interstitial H near the interface of Al2SiO5 on GaN(0001), 2.5 Å into the amorphous Al2SiO5 from interface 1, the Ga face, (0001), of GaN against Al2SiO5, bonded to 1 O at charge +1, bonded to 1 Al + 1 Si at charge -1 | DFT-r2SCAN (remark: one site in one model; includes a wider rearrangement of the stack; the same calculation in HSE06 missed its lab check) | effective correlation energy U (charge 0) -3.85 eV
Si₀.₅Ge₀.₅(100)-2×1 passivated with one chlorine atom per dimer atom, recoil ejection of SiCl from the surface, 8.721 eV recoil along the outward surface normal applied to SiCl as a unit, 2 Si-Si and 1 Si-Ge surface bonds, Si 2.10 Å beneath the topmost atom, 1.22 nm² supercell, T = 0 K, single MD trajectory | r²SCAN molecular dynamics | magnetic moment within the SiCl's atomic spheres (at 120.33 fs) 0.17 μB | magnetic moment within the SiCl's atomic spheres (at 151.7 fs) 0.18 μB
Q³ α-cristobalite SiO₂(101) surface (4.9 SiOH nm⁻²), band of the scissor of OH2 bonded to Y (one mode per cell) at the reacting site after the step Y-O-H* + HfCl4 → Y-O-HfCl3* + HCl (earlier: YCp3 binds at O-H and loses Cp as CpH, then H2O replaces the grafted group's Cp with OH, releasing CpH (twice)), cell area 1.6 nm² | r²SCAN+rVV10 (remark: such values missed their lab check in r2SCAN+rVV10; one OH had gained or lost an atom beforehand, which the equation doesn't show; the product may have lower forms) | harmonic wavenumber 1641 cm-1 | harmonic wavenumber with D in place of H 1202 cm-1
reaction RhF6* → RhF5* + F* on Si-terminated MnP-type RhSi(011) (axes b < a < c) precovered with 10.1 F per nm², surface cell area 1.58 nm² | optB88-vdW//rev-vdW-DF2 (remark: the same calculation in rev-vdW-DF2 missed its lab check on clean surfaces' barriers; the surface itself rearranges; it may split as it lands; the layer has a lower arrangement that the search missed; the saddle has no imaginary mode on a rigid slab; a structure isn't fully relaxed; the layer rearranges into a higher form than its reference, and a lower one may exist; may include a further rebuilding of the surface) | activation barrier from the adsorbed reactant 0.39 eV